Calculated properties

Calculations on orthorhombic Pd$_5$Bi (Cmme, No. 67) with MACE-MPA-0 (machine-learned potential) yield a cell volume per atom of 16.9 A^3/atom. Calculations on Ta3NbO10 (P1) (+3% uniaxial strain along [100]) with PET-OMat-S+D3(BJ) (machine-learned potential) yield a cell volume per atom of 12.3 A^3/atom.